Simulation summary

Formula  Symmetry  System  Method  Remark  Result
SnCu$_{2}$S$_{2}$Se  Cm  neutral Sn antisite on the Se site, 36-atom cell, from the pure elements  MACE-MPA-0 (machine-learned potential)  -  formation energy E$_{f}$ 1.12 eV
Ag3Hg2In3Te4Se4  P2  -  hybrid DFT (HSE06)  -  electron effective mass m* 0.06 mₑ
Ga$_{3}$RuSc$_{3}$Ge$_{2}$  P31m  -  HSEsol  -  electronic DOS in a window of about ±0.4 eV centered on the Fermi energy 0.182 states/eV per atom
TiFe2In  P4/mmm  (110) surface, 4.2 Å film  DFT (PBEsol)  doubtful  net magnetic moment μ 0.66 μ_B/atom
Cu$_{3}$AgCa$_{2}$P$_{4}$  P$\bar{4}$m2  -  r2SCAN+SOC  -  electronic DOS in a window of about ±0.4 eV centered on the Fermi energy 0.312 states/eV per atom
In$_{3}$SeF$_{7}$  P3m1  -  PET-MAD-S 1.6+D3(BJ) (machine-learned potential)  -  bulk modulus B 20 GPa
Hg$_{2}$CdBeTe$_{4}$  I$\bar{4}$  -  MACE-MPA-0 (machine-learned potential)  -  Voigt–Reuss–Hill shear modulus 15.19 GPa; isotropic Young's modulus in the Voigt–Reuss–Hill (VRH) scheme 40.22 GPa; maximum zone-centre vibrational frequency of the computational cell 422.2 cm^-1; ΔE$_{mix}$ vs. I$\bar{4}$2m BeCd$_{3}$Te$_{4}$ and I$\bar{4}$2m BeHg$_{3}$Te$_{4}$ -0.530 meV atom⁻¹; Poisson's ratio from the Hill-averaged bulk and shear moduli 0.324; longitudinal wave speed c$_{L}$ in a polycrystal 2.991 km/s
NbNiAl2  I-4m2  Cd substituting for Al (site 2 of 2), 25% Cd  SCAN  -  electronic DOS in a window of about ±0.4 eV centered on the Fermi energy 0.697 states/eV per atom
Al$_{4}$ScY$_{5}$  P4/mmm  (110)-oriented surface, 5.0 Å film  HSE12  doubtful: it includes the strain energy of another functional's geometry  γ$_{surf}$ 1.13 J/m2
Cu$_{2}$RuW  P4/mmm  -  DFT (r2SCAN)  -  elastic stiffness constant C$_{33}$ 272.5 GPa; elastic stiffness constant C$_{44}$ 125.7 GPa; Poisson's ratio from the Hill-averaged bulk and shear moduli 0.360; longitudinal wave speed c$_{L}$ in a polycrystal 5.125 km/s; polycrystalline shear wave velocity 2.396 km/s; Debye temperature from elastic constants 339.9 K
ZnPbS$_{2}$  P3m1  Se incorporated on the S sublattice (site 4 of 4), 1 in 16  r2SCAN+rVV10  -  substitutional energy 0.05 eV
AsP5  -  sheet  hybrid DFT (HSE06)  -  calculated widest band gap in the vicinity of the Fermi level 1.663 eV; calculated HOMO-LUMO gap 1.663 eV